{"formula": "Pt7Cu", "sg": "Fm-3m", "case": "Pd_Pt (next to 12 Pt), 1/28 substitution", "xc": "BEEF-vdW", "density of states within about 0.4 eV of the Fermi energy [states/eV per atom]": 1.271}
{"formula": "BaMg4In8", "sg": "C2/m", "case": "neutral N interstitial, 26-atom cell", "xc": "r²SCAN", "density of states within about 0.4 eV of the Fermi energy [states/eV per atom]": 0.358}
{"formula": "ordered HfS1.5Te0.5", "case": "neutral Te_S (site 3 of 3) in a sheet, supercell of 36 atoms", "xc": "BEEF-vdW", "remark": "doubtful", "workfunction [eV]": 5.19}
{"formula": "Ag7Au2", "sg": "C2/m", "xc": "PET-OMat-S (machine-learned potential)", "Debye temperature (elastic) [K]": 173.7}